non-crystalline Al$_{2}$O$_{3}$, one triplet O2 molecule, at one cell's bottleneck, centred 1.63 Å from the nearest atom of the undisturbed glass, closest contact O to Al 2.02 Å
functional: r2SCAN+rVV10
remark: not checked against measurements; a learned potential made the glass; bonds of the glass change; the search can miss sites where the gas takes an electron or reacts; for the intact gas, which may also react with the glass; what the saddle joins is unconfirmed; the gas is partly an ion, which semilocal DFT favours; some of the gas's spin passes to the glass; the barrier is only a lower bound for its path; a lower path may be missing; the top is approximate, as no saddle converged
permeation barrier (highest point on the lowest-barrier path through the glass, relative to the free gas): 4.30 eV
migration energy E$_{m}$ (deepest site to the peak of the lowest-barrier path across the glass): 3.91 eV
ΔZPE (permeation barrier): 0.07 eV